First-principles data

Calculations on elpasolite Cs2I6LaLi with DFT-PBE yield a bulk modulus B of 12 GPa.
With SevenNet-l3i5+D3(BJ) (machine-learned potential), we obtain for In4TeSe2S (P3m1) a bulk modulus B of 29 GPa.
With r²SCAN+D3(BJ), we obtain for Al3As2InSb2 (Amm2) a bulk modulus B of 63 GPa.
Calculations on bismuth niobate (Cmmm) with DFT-PBE yield a bulk modulus B of 148 GPa.
With DFT-PBE, we obtain for BrCuHLi (R3m) a bulk modulus B of 28 GPa.
Calculations on CGe5Si4Sn2 (P1) with GFN1-xTB (tight binding) yield a bulk modulus B of 78 GPa.
Calculations on ordered ZrS0.5Se1.5 (P3m1) with GFN1-xTB (tight binding) (remark: doubtful: it relaxed to a cell whose proportions differ from the given one's by over 8%) yield a bulk modulus B of 42 GPa.
With r²SCAN+rVV10, we obtain for molybdenum (Im-3m) a bulk modulus B of 280 GPa. Measurements on Mo (Im-3m) find a bulk modulus of 272.5 GPa (bcc).
With optB88-vdW, we obtain for CuF2K (P4/mmm) a bulk modulus B of 53 GPa.
With PET-OMat-S (machine-learned potential), we obtain for Al5CuNi2Ru2 (P2/m) a bulk modulus B of 163 GPa.
Calculations on IrPt2Si4Ti (Pm) with MACE-MPA-0 (machine-learned potential) yield a bulk modulus B of 174 GPa.
Calculations on N4VZr3 (Cmmm) with PET-OMat-S (machine-learned potential) yield a bulk modulus B of 234 GPa.